Computed values

| crystal | system | method | remark | result |
|---|---|---|---|---|
| overlayer of CHC on the Mo/N-terminated (001) surface of β-Mo2N | lateral cell area: 1.08 nm² | RPBE//rev-vdW-DF2 | not checked against measurements; the surface itself rearranges; the program warned about an electronic state | average formation energy per adsorbate with respect to CH4 and H2 gases, 11.1 adsorbates/nm² 4.12 eV; average formation energy per adsorbate with respect to CH4 and H2 gases, 12.0 adsorbates/nm² 4.22 eV |
| overlayer of N atoms on the mixed Ni/Si termination of NiSi(010) (axes chosen so that b < a < c) | lateral cell area: 1.16 nm² | rev-vdW-DF2 | not checked against measurements; the surface itself rearranges; the program warned about an electronic state | average formation energy per adsorbate at a coverage of 15.6 nm⁻², relative to gas-phase N2 -0.29 eV |